DFT results

The (010) surface of Ca2Zn3Al in Cm (8.9 Å film) was studied in LDA (remark: doubtful: it includes the strain energy of another functional's geometry), where its surface energy σ equals 1.12 J m-2.
A Si-on-As substitution (site 1 of 4) in Al₄GaNAs₄ in Cm (sublattice concentration 1/20) was studied in r²SCAN, where its a-axis lattice constant equals 12.74 Å, its b-axis lattice constant equals 3.789 Å, its unit-cell parameter c equals 9.428 Å, its average nearest-neighbor distance at the 4-coordinate dopant site equals 2.410 Å and its relative variation of the volume per atom equals -0.064 %.
Within HSE06, PdWV in P4/nmm is found to have a calculated E_gap of 0.00 eV.
A two-dimensional crystal of NbTlOBr₄ in C2 (2-layer-thick film) was studied in r²SCAN, where its harmonic mean of the directional hole effective masses equals 0.547 m₀.
Ag₂Pd₅La(100) in I4/mmm (d_slab = 10.4 Å) was studied in HSE06, where its calculated E_gap equals 0.00 eV.
Within r²SCAN+SOC, Cu₂BaSi(100) in Pmmn (d_slab = 12.5 Å) (remark: doubtful) is found to have a density of states N(E) averaged over approximately EF ± 0.2 eV of 0.303 states/eV per atom.
A Cl-on-O substitution (site 1 of 4) in RuW₂HfO₈ in Cmm2 (sublattice concentration 1/16) was studied in r²SCAN, where its density of states N(E) averaged over approximately EF ± 0.4 eV equals 0.376 states/eV per atom.
Within r²SCAN, YSc8 in I4/mmm is found to have a ΔHf of 0.07 eV atom⁻¹.